Task: estimate the LDA result for WMo3N2 (space group C2/m) (+2% biaxial strain in the (010) plane, other dimensions held).
Answer: N(E) within ~0.4 eV of EF 0.579 states/eV per atom, ΔE vs. the undeformed cell 20.14 meV per atom and average in-plane stress (tensile positive) 13.39 GPa

Q: What does PBEsol give for FePO4 (space group Cmcm) (no spin)?
A: The N(E) within ~0.4 eV of EF is 0.883 states/eV per atom and the ΔE relative to the FM-initialized calculation is 824.0 meV per Fe atom.

Task: estimate the PBEsol result for LiSr3IrO6 (space group R-3c) (+1% (0001) biaxial strain, out-of-plane dimension fixed).
Answer: N(E) within ~0.4 eV of EF 0.401 states/eV per atom, degree of spin polarisation around EF -48.52 %, largest on-site spin moment 1.074 μB, ΔE vs. the undeformed cell 1.914 meV per atom and average in-plane stress (tensile positive) 2.594 GPa

Q: What does rSCAN give for Sn2Ge3Pb7 (space group P3m1)?
A: The N(E) within ~0.4 eV of EF is 0.293 states/eV per atom.

Task: estimate the PBE+D3(BJ) result for W2TiMoSe8 (space group Pmm2) (pressure: 1.5 GPa).
Answer: N(E) within ~0.4 eV of EF 0.318 states/eV per atom

Task: estimate the PBE+D3(BJ) result for WSnS4 (space group Pmma).
Answer: N(E) within ~0.4 eV of EF 0.318 states/eV per atom

Task: estimate the rev-vdW-DF2 result for TaNbN2 (space group Imm2).
Answer: N(E) within ~0.4 eV of EF 0.091 states/eV per atom

Q: What does rSCAN give for Au3PdCu4Sn4 (space group Amm2) (uniaxial strain ε = -2.25% along [100])?
A: The N(E) within ~0.4 eV of EF is 0.285 states/eV per atom and the longitudinal stress in uniaxial tension (+) or compression (−) is -3.259 GPa.

Q: What does PBEsol give for Ba2YCu3O8 (space group P4/mmm)?
A: The N(E) within ~0.4 eV of EF is 0.487 states/eV per atom.

Q: What does PBE give for NbWMo2S8 (space group Pmm2)?
A: The N(E) within ~0.4 eV of EF is 0.228 states/eV per atom.

Task: estimate the RPBE result for Cd4Hg2S3Se3 (space group P-3m1) (remark: doubtful).
Answer: N(E) within ~0.4 eV of EF 0.181 states/eV per atom

Q: What does PBE give for Zr3O (space group R32) (under +0.75% shear between [0001] and [1-100])?
A: The N(E) within ~0.4 eV of EF is 0.653 states/eV per atom, the ΔE vs. the undeformed cell is 0.234 meV per atom and the τ_shear is 0.552 GPa.

Task: estimate the PBE+D3(BJ) result for Mo3TaS6Se2 (space group P3m1).
Answer: N(E) within ~0.4 eV of EF 0.179 states/eV per atom

Q: What does LDA give for Ti2Cl3Br3 (space group Pm) (remark: doubtful)?
A: The N(E) within ~0.4 eV of EF is 0.537 states/eV per atom.

Q: What does SCAN give for Ti3TaSi8 (space group C222)?
A: The N(E) within ~0.4 eV of EF is 0.260 states/eV per atom.

Q: What does PBE give for Pt4Ni4Ge3Si5 (space group Pm)?
A: The N(E) within ~0.4 eV of EF is 0.287 states/eV per atom.

Q: What does PBE give for Sc5Si3 (space group P63/mcm) (keeping the Sc5Ge3 lattice)?
A: The N(E) within ~0.4 eV of EF is 0.723 states/eV per atom.

Q: What does r2SCAN give for ZrGe2SiS8 (space group Imm2) (pressure: 4 GPa)?
A: The N(E) within ~0.4 eV of EF is 0.196 states/eV per atom.

Q: What does r2SCAN give for W3Mo5N8 (space group P3m1) (ε = +2.4% along [0001], all other strain components zero)?
A: The N(E) within ~0.4 eV of EF is 0.367 states/eV per atom and the longitudinal stress in uniaxial tension (+) or compression (−) is 17.08 GPa.

Q: What does GFN1-xTB (tight binding) give for TaMo3S8 (space group Imm2) (-2.25% (010) biaxial strain, out-of-plane dimension fixed) (remark: doubtful: it relaxed to a cell whose proportions differ from the given one's by over 8%)?
A: The N(E) within ~0.4 eV of EF is 0.329 states/eV per atom, the ΔE vs. the undeformed cell is 11.01 meV per atom and the average in-plane stress (tensile positive) is -4.833 GPa.

Task: estimate the PBEsol result for α-Ta5Si3 (space group I4/mcm) (+2.4% biaxial strain in the (001) plane, other dimensions held).
Answer: N(E) within ~0.4 eV of EF 0.383 states/eV per atom, ΔE vs. the undeformed cell 28.94 meV per atom and average in-plane stress (tensile positive) 11.74 GPa

Task: estimate the PBE result for Ta5NbN6 (space group Cm) (remark: doubtful).
Answer: N(E) within ~0.4 eV of EF 0.110 states/eV per atom

Q: What does r2SCAN+rVV10 give for SnGeTe4 (space group Cmc21)?
A: The N(E) within ~0.4 eV of EF is 0.320 states/eV per atom.

Q: What does PBEsol give for Nb3TaO8 (space group C222) (pressure: 8 GPa) (remark: doubtful: the average over energy may be far from the value at the Fermi level itself, and can even change the other way)?
A: The N(E) within ~0.4 eV of EF is 0.195 states/eV per atom.

Q: What does PBE give for Ag3Cu4Al5 (space group Cmm2) (pressure: 10 GPa) (remark: doubtful)?
A: The N(E) within ~0.4 eV of EF is 0.269 states/eV per atom.

Task: estimate the WC result for HfW2N3 (space group P2/m).
Answer: N(E) within ~0.4 eV of EF 0.537 states/eV per atom

Task: estimate the PBE result for PbMgCdSn2S5 (space group Amm2).
Answer: N(E) within ~0.4 eV of EF 0.065 states/eV per atom and E − E(I4mm order, 40% unlike pairs) -0.050 meV per atom

Q: What does vdW-DF2 give for WNb3Se7Te (space group P3m1) (remark: doubtful)?
A: The N(E) within ~0.4 eV of EF is 0.596 states/eV per atom.

Task: estimate the PBEsol result for Ga4Al2N3As3 (space group P3m1) (-1% biaxial strain in the (0001) plane).
Answer: N(E) within ~0.4 eV of EF 0.105 states/eV per atom, ΔE vs. the undeformed cell 1.910 meV per atom and average in-plane stress (tensile positive) -1.735 GPa

Task: estimate the optB88-vdW result for InGaBSb3 (space group Cm) (uniaxial strain ε = +1% along [010]).
Answer: N(E) within ~0.4 eV of EF 0.107 states/eV per atom

Task: estimate the PBE+D3(BJ) result for HfVS4 (space group P-3m1) ((0001) plane strained biaxially by -1%).
Answer: N(E) within ~0.4 eV of EF 0.388 states/eV per atom, degree of spin polarisation around EF 62.16 %, largest on-site spin moment 1.076 μB, ΔE vs. the undeformed cell 2.131 meV per atom and average in-plane stress (tensile positive) -1.728 GPa

Q: What does LDA give for AgCu2Sb (space group P3m1) (uniaxial strain ε = -0.75% along [11-20])?
A: The N(E) within ~0.4 eV of EF is 0.362 states/eV per atom.